{"compound": "pristine (0001) facet of β-phase Si3N4", "system": "Ge atom (in GeH3; bonded to 3 H, and to N of the surface) of reacted GeH4 (split into GeH3 (on N and Si) and H (on Si)), at a coverage of 0.67/nm²", "method": "PBEsol ΔSCF on r2SCAN+rVV10 geometries", "remark": "not checked against measurements; the surface is metastable, as it has a lower form; a 3p hole stands in for the 3d one; other products may be lower", "Ge 3d5/2 binding energy shift relative to Ge bonded to 4 H in gas-phase GeH4 [eV]": 0.31}
{"compound": "Ta substituting for Si at the (211) twin boundary in C11b WSi2", "system": "1 solute atom per 0.85 nm²", "method": "DFT-r2SCAN", "remark": "not checked against measurements", "E_seg at the most stable segregation site, relative to a substitutional site in bulk WSi2 (negative if bound) [eV]": -3.10}
{"compound": "GaN (gallium nitride)", "system": "B-for-Ga substitution next to a N vacancy, charge +3, Cs symmetry, atom: the defect's B, with 3 N as neighbours", "method": "DFT-r2SCAN", "Einstein frequency along the stiffest axis (all other atoms fixed) [cm⁻¹]": 822, "ν̃_E (intermediate-stiffness axis, all other atoms fixed) [cm⁻¹]": 801, "ν̃_E (softest axis, all other atoms fixed) [cm⁻¹]": 667}
{"compound": "pristine copper (111) substrate", "system": "surface Cu atom (bonded to 2 H and 9 Cu; 0.1 Å above the adsorbate-free surface's top heavy atom) beside the adsorbed product of the step SiH2* → SiH* + H* (earlier: SiH4 dissociates at its bond to H, then the fragment gives H to the face), at a coverage of 1.14/nm²", "method": "RPBE ΔSCF on r2SCAN+rVV10 geometries", "remark": "its lab check passed, but had no case like this; the product may have lower forms", "BE(Cu 2p3/2) relative to the Fermi edge with single-line experimental calibration [eV]": 932.85, "Cu 2p3/2 relative binding energy (substrate line set to zero) [eV]": 0.04}
{"compound": "adsorbed Ti(CH2)(CH3) splitting into adsorbed Ti(CH3) and CH2 on the C54-TiSi2(131) slab (Si/Ti-terminated, axes a < b < c)", "method": "optB88-vdW//rev-vdW-DF2", "remark": "this method puts whole depositions too far uphill", "surface reaction energy ΔE, each adsorbate in its own cell [eV]": 0.39}
{"compound": "amorphous In-Ga oxide (In:Ga = 3:1)", "system": "In atom (bonded to 6 O; 3.12 Å from the defect) at interstitial H (charge -1; as H on metal; nearest metals In at 1.8 Å, In at 2.0 Å, Ga at 2.9 Å, In at 3.1 Å and In at 3.3 Å)", "method": "DFT-r2SCAN", "remark": "such values missed their lab check, which had only other elements; a learned potential made the glass; usually not the lowest form at this charge", "quadrupole coupling constant C_Q of ¹¹⁵In [MHz]": -159, "η (EFG)": 0.66}
{"compound": "bare HfO2(001) (monoclinic, rearranged, 11.4 HBr adsorbed per nm²)", "system": "reaction HBr(g) → HBr(surface, split or whole), lateral cell area of 1.05 nm²", "method": "r2SCAN+rVV10", "remark": "not checked against measurements; a rebuilt layer, which a real surface needn't reach", "ΔEr averaged over coverage from 0 to this value [eV]": -1.27, "incremental reaction energy, averaged from 8.5 per nm² up to this coverage [eV]": -0.67}
{"compound": "(101)-oriented SiO2 in the alpha-cristobalite phase with 4.9 surface F atoms per nm²", "system": "etch step (*O)SiF3 + ClF3(g) → *OClF2 + SiF4(g) (ClF3 breaking the last Si-O back bond; once the site has reacted with 2 HF), periodic slab with a lateral area of 1.63 nm²", "method": "r2SCAN+rVV10", "remark": "not checked against measurements", "E_ads of the reactant (negative if bound) [eV]": -0.51, "E(separated products) − E(separated reactants) at the best site found [eV]": -0.67}
{"compound": "(001)-oriented SnF4 surface", "system": "reaction Sn(Me2amd)3* + F* → Sn vacancy + SnF(Me2amd)3(g) (Me2amd = N,N'-dimethylacetamidinate) at a top Sn atom (originally bonded to 6 F), lateral cell area of 1.65 nm²", "method": "r2SCAN+rVV10", "remark": "not checked against measurements; a state may be metastable", "E_des of the etch product [eV]": 5.08}
{"compound": "hafnon (hafnium silicate)", "system": "Co-for-Hf substitution, charge -1, spin 2, about C2v symmetry, nucleus: Co with 6 O at 2.03 to 2.12 Å, part of the defect and with the most spin", "method": "DD-PBE0 on HSE06 geometries", "remark": "not checked against measurements", "CQ(⁵⁹Co) [MHz]": 219}
{"compound": "cubic diamond (carbon)", "system": "Al on a lattice site next to S on a lattice site, charge 0, spin 1/2, about Cs symmetry, nucleus: Al with 6 C at 1.74 to 2.33 Å and 1 S at 2.01 Å, part of the defect, 2.01 Å from the atom with the most spin", "method": "DFT-HSE06", "remark": "the isotropic part lacks core polarization", "²⁷Al Fermi contact coupling A_iso [MHz]": 2.93, "axial part b of the aluminum-27 hyperfine interaction (A∥ = A_iso + 2b) [MHz]": -0.39}
{"compound": "W(110)/m-HfO2(010)/W(110) stack with 5.6 extra O atoms per nm²", "system": "O atom (bonded to 3 Hf at 2.02 to 2.12 Å; 2.2 Å from the defect's centre; 3.8 Å into the monoclinic HfO2(010) from the electrode's outer plane) at an O vacancy (1.9 Å into the monoclinic HfO2(010) from the electrode's outer plane) in a stack", "method": "PBEsol ΔSCF on r2SCAN geometries", "remark": "atoms' shifts narrowly missed their lab check; one small model of the interface; the oxide's binding energies are probably too high", "O 1s CEBE (zero at EF, scale calibrated to one measured line) [eV]": 530.83}